Within r²SCAN+rVV10, the reaction In-O + H2 → In-H + H-O of one molecule with one In-O bond in a-InGaZnO4 (one 2.09 Å bond, chosen for its low-lying saddle point, between the attacked In (bonded to 5 O) and the leaving O (bonded to 1 Zn and 2 In, at 93° and 132° to the bond)) (remark: this method missed its lab check on reaction energies; a learned potential made the glass; other bonds change too; the search is unsure in glasses with a metal; reducing the cations instead may be far more favourable; includes a lasting rearrangement of the glass) is found to have a ΔG of reaction at 25 °C, 1 bar per gas of 0.59 eV, a ΔG of reaction at 400 °C, 1 bar per gas of 1.07 eV and a ΔG of reaction at 900 °C, 1 bar per gas of 1.70 eV.

Within r²SCAN+rVV10, the reaction Ta-N + HBr → Ta-Br + H-N of one molecule with one Ta-N bond in amorphous Ta3N5 (at one 2.12 Å bond picked as typical, with the attacked Ta bonded to 6 N, and the leaving N to 4 Ta at angles of 88°, 99° and 171° to the bond) (remark: this method missed its lab check on reaction energies; a learned potential made the glass; other bonds change too; the search is unsure in glasses with a metal) is found to have a ΔG of reaction at 25 °C, 1 bar per gas of 2.83 eV, a ΔG of reaction at 400 °C, 1 bar per gas of 3.49 eV and a ΔG of reaction at 900 °C, 1 bar per gas of 4.34 eV.